First-principles data

Within HSE06 + one-dimensional multiphonon theory, a cadmium-for-aluminum substitution (Cd(Al)) in aluminum nitride (net spin 1 μB at charge 0 and 0 μB at charge -1) (remark: from an extrapolated curve; near or past the s-wave limit, so it only shows fast capture; such values missed their lab check badly, and real capture can be far faster) is found to have a hole capture cross-section σp at 300 K via direct multiphonon emission, defect charge q = -1 before capture of 9e-14 cm², a hole capture cross-section σp at 150 K via direct multiphonon emission, defect charge q = -1 before capture of 1.4e-13 cm², a hole capture cross-section σp at 450 K via direct multiphonon emission, defect charge q = -1 before capture of 8e-14 cm², a hole trapping coefficient at 300 K via direct multiphonon emission, trap charge state -1 prior to capture of 8.4e-07 cm³/s and an activation energy of the hole capture cross section near 300 K for charge state -1 of -0.01 eV.
Within B3LYP-D4/C-PCM, the third transition state in the aqueous cleavage of the Si-Si bond of Si(SiH3)(CH3)(OH)-SiH3 (a cluster model of silicon with carbon) by HF2⁻ (3 further explicit waters, etchant at 1 mol/L, associative path; at this point: 3 H transfers) is found to have a length of the Si–Si bond to the leaving group of 4.096 Å and a magnitude of the imaginary wavenumber of 963 cm⁻¹.
Within HSE06 on r2SCAN geometries, tetragonal SnO₂ (P42/mnm) with 6.25% of the Sn atoms replaced by Nb (1.7×10²¹ cm⁻³) (periodic array of neutral dopants, at the undoped r2SCAN lattice, no spin-orbit coupling) (remark: not checked against measurements) is found to have a mean energy of the majority-spin Nb d level in the conduction band (above the valence band edge) of 5.70 eV, a bottom of the majority-spin Nb d level in the conduction band (above the valence band edge) of 5.44 eV, a top of the majority-spin Nb d level in the conduction band (above the valence band edge) of 5.87 eV, a filling of the majority-spin Nb d level in the conduction band of 0.0 % and a share on Nb of the majority-spin Nb d level in the conduction band of 70 %.
Within ωB97M-V//ωB97X-D3(BJ), gaseous NbO(OH) (name: hydroxooxoniobium) (remark: not checked against measurements) is found to have a vertical ionisation energy (VIE) of 7.43 eV and an adiabatic ionization energy of 7.29 eV.
Within r2SCAN with spin–orbit coupling, orthorhombic ScPtZn in Cmcm (r2SCAN structure, axes a < c < b) is found to have a ρ₀λ product along a (constant mean free path approximation) of 11.5 ×10⁻¹⁶ Ω m², a ρλ along the b axis at constant λ of 19.6 ×10⁻¹⁶ Ω m², a product of bulk resistivity and electron mean free path for current along c, with constant mean free path of 15.0 ×10⁻¹⁶ Ω m² and a ρλ product (constant mean free path, from the direction-averaged conductivity) of 14.7 ×10⁻¹⁶ Ω m².
Si0.5Ge0.5(100)-(2×1), with one H on each dimer atom, after adsorbing 2.4 HCl per nm² (1.23 nm² cell) was studied in r2SCAN+rVV10 (remark: a rebuilt layer, which a real surface needn't reach; one random arrangement of the alloy), where its broken back-bond count per simulation cell equals 4.
Within transition-state theory on optB88-vdW//r2SCAN+rVV10 (no better than guessing on published processes), the initial uptake of bis(ethylcyclopentadienyl)ruthenium after the inhibitor (dimethylamino)trimethylsilane (100 Pa; a layer with a one-molecule gap in each cell wherever it stays, which leaves SiOCH with none) on bare Mo(110) versus methylated amorphous SiO2 (a model of SiOCH), with 2.8 Si-CH3 and 1.4 OH per nm² (precursor at 10 Pa) (remark: r2SCAN+rVV10 missed its lab check on sticking probabilities; first steps on ideal surfaces, not a film's selectivity; one patch of a glass that a learned potential made; the slab may have a lower form; this approach missed its lab check on selectivity; uptake on Mo(110) may be too high; uptake on SiOCH may be too high) is found to have a log10 uptake rate on Mo(110) minus log10 uptake rate on SiOCH at 250 °C of 14.7 and a log10 uptake rate on Mo(110) minus log10 uptake rate on SiOCH at 350 °C of 12.4.
A Ru atom (in a molecule with no bond to the surface; bonded to 7 C) of intact adsorbed tricarbonyl(1,3-cyclohexadiene)ruthenium on SiO₂ (amorphous, 4.1 surface OH per nm²) (coverage 0.69 per nm²) was studied in HSE06 ΔSCF on r2SCAN+rVV10 geometries (remark: its lab check passed, but had no case like this; one small patch, and a learned potential made the glass; the surface is metastable, as it has a lower form; its calibration, in a metal, may not carry over; less sure for a transition metal in a compound), where its Ru 3d5/2 core-electron binding energy (CEBE) from the adsorbate-free substrate's vacuum level on a scale anchored to one measured line equals 286.97 eV.
Within ωB97M-V//PBE0-D3(BJ), the gas-phase reaction GaCl2(NHMe) → GaHCl2 + HN=CH2 (remark: not checked against measurements) is found to have a ΔrH(298 K) of 139.9 kJ/mol, a ΔrG (298 K, 1 bar) of 94 kJ/mol, a ΔrG (500 K, 1 bar) of 62 kJ/mol and a ΔrG (700 K, 1 bar) of 31 kJ/mol.
Within r2SCAN-D4//ωB97X-D3(BJ), the gas-phase dissociative electron attachment e⁻ + Al(dmae) → Al + dmae⁻ (dmae: 2-dimethylaminoethoxo) (remark: not checked against measurements) is found to have a reaction threshold energy from thermochemistry at 0 K of 3.40 eV.
the gas-phase dissociative electron attachment e⁻ + WF5(NCO) → WF5 + NCO⁻ was studied in r2SCAN-D4//ωB97X-D3(BJ) (remark: not checked against measurements), where its reaction threshold energy from thermochemistry at 0 K equals 0.70 eV.
Within PBEsol, the band of the rock of CH3 bonded to Si (the 3rd highest in wavenumber of 4 such; one mode per cell) at the reacting site after the step N-H* + SiMe3(NMe2) → N-SiMe2(NMe2)* + CH4 on β-Si₃N₄(0001) with surface densities of 6.0 nm⁻² for NH₂ and 6.0 nm⁻² for NH (1.5 nm² cell) (remark: such values missed their lab check in r2SCAN+rVV10; the product may have lower forms) is found to have a harmonic frequency ω of 719 cm⁻¹.